Simulation summary

Compound  System  Functional  Remark  Monolayer thickness (from the uncoated surface's top atom to the molecules', not counting H) [Å]
clean (110) facet of RuO2  ordered monolayer of the carboxylic acid C5H10O2 (R-COOH → RCOO* + H*, R = butyl, H* on a surface anion), surface density 2.55 molecules per nm², 1 in each cell  rev-vdW-DF2  this kind of calculation missed its lab check; r2SCAN+rVV10's magnetism here may be an artefact; without spin, though the layer may be magnetic  3.1
clean (10-10) facet of AlN  ordered monolayer of the alcohol C4H10O (R-OH → RO* + H*, R = butyl, H* on a surface anion), surface density 2.59 molecules per nm², 2 in each cell  rev-vdW-DF2  this kind of calculation missed its lab check  3.1
bare Ir(111)  ordered monolayer of the carboxylic acid C12H24O3 (R-COOH → RCOO* + ½ H2, R = 11-hydroxyundecyl), 5.24 molecules per nm², 1 per cell  rev-vdW-DF2  this kind of calculation missed its lab check  15.9
bare θ-TaN(0001), ending in Ta  ordered monolayer of the thiol C12H26S (R-SH → RS* + ½ H2, R = dodecyl), 5.38 molecules per nm², 2 per cell  rev-vdW-DF2  this kind of calculation missed its lab check  15.9
bare (001) surface of the monoclinic polymorph of WO3  ordered monolayer of the phosphonic acid C11H23O3P (R-PO(OH)2 → RPO3H* + H*, R = undec-10-enyl, H* on a surface anion), surface density 3.69 molecules per nm², 2 in each cell  rev-vdW-DF2  this kind of calculation missed its lab check; protons moved, so the layer isn't quite the equation's product  10.7
bare tetragonal SrTiO3(001), SrO-ended  ordered monolayer of the phosphonic acid C18H39O3P (R-PO(OH)2 → RPO3H* + H*, R = octadecyl, H* on a surface anion), 4.95 molecules per nm², 3 per cell  rev-vdW-DF2  this kind of calculation missed its lab check  23.2
bare Al(111)  ordered monolayer of the thiol C10H5F17S (R-SH → RS* + ½ H2, R = 1H,1H,2H,2H-perfluorodecyl), 3.63 molecules per nm², 1 per cell  rev-vdW-DF2  this kind of calculation missed its lab check  14.2
bare (-111) surface of the monoclinic polymorph of HfO2  ordered monolayer of the phosphonic acid C7H9O3P (R-PO(OH)2 → RPO3H* + H*, R = benzyl, H* on a surface anion), surface density 4.58 molecules per nm², 2 in each cell  rev-vdW-DF2  this kind of calculation missed its lab check; a proton has passed between the heads, so the equation gives their average form  7.6
pristine (110) facet of Ta  ordered monolayer of the phosphonic acid C11H23O3P (R-PO(OH)2 → RPO3H* + ½ H2, R = undec-10-enyl), surface density 5.21 molecules per nm², 2 in each cell  rev-vdW-DF2  this kind of calculation missed its lab check  16.2
uncoated rutile-phase TiO2(110)  ordered monolayer of the thiol C10H5F17S (R-SH → RS* + H*, R = 1H,1H,2H,2H-perfluorodecyl, H* on a surface anion), surface density 2.61 molecules per nm², 1 in each cell  rev-vdW-DF2  this kind of calculation missed its lab check; sensitive to the slab's thickness  10.6
pristine (111) facet of Ag  ordered monolayer of the carboxylic acid C8H8O2 (R-COOH → RCOO* + ½ H2, R = benzyl), surface density 4.63 molecules per nm², 2 in each cell  rev-vdW-DF2  this kind of calculation missed its lab check  7.6
clean (110) facet of RuAl  ordered monolayer of the phosphonic acid C12H27O3P (R-PO(OH)2 → RPO3H* + ½ H2, R = dodecyl), surface density 3.19 molecules per nm², 2 in each cell  rev-vdW-DF2  this kind of calculation missed its lab check; r2SCAN+rVV10's magnetism here may be an artefact  11.6
pristine (111) facet of Rh  ordered monolayer of the alkyne C12H5F17 (R-C≡CH → RCC* + ½ H2, R = 1H,1H,2H,2H-perfluorodecyl), surface density 3.22 molecules per nm², 2 in each cell  rev-vdW-DF2  this kind of calculation missed its lab check  13.7
α-quartz SiO2(10-10) with 7.6 vicinal silanols per nm²  ordered monolayer of the aminosilane C22H49NSi (O-H* + R-SiMe2(NMe2) → O-SiMe2R* + HNMe2, R = octadecyl), surface density 2.55 molecules per nm², 2 in each cell  rev-vdW-DF2  this kind of calculation missed its lab check  13.4
hydroxylated wurtzite ZnO(0001), with 5.6 bridging OH per nm²  ordered monolayer of the aminosilane C8H21NSi (O-H* + R-SiMe2(NMe2) → O-SiMe2R* + HNMe2, R = butyl), surface density 2.77 molecules per nm², 1 in each cell  rev-vdW-DF2  this kind of calculation missed its lab check; the polar slab has an unscreened field  6.1
bare Re(0001)  ordered monolayer of the thiol C10H5F17S (R-SH → RS* + ½ H2, R = 1H,1H,2H,2H-perfluorodecyl), 3.81 molecules per nm², 1 per cell  rev-vdW-DF2  this kind of calculation missed its lab check  14.8
bare TiN(100)  ordered monolayer of the alkyne C12H5F17 (R-C≡CH → RCC* + ½ H2, R = 1H,1H,2H,2H-perfluorodecyl), 3.74 molecules per nm², 2 per cell  rev-vdW-DF2  this kind of calculation missed its lab check  15.6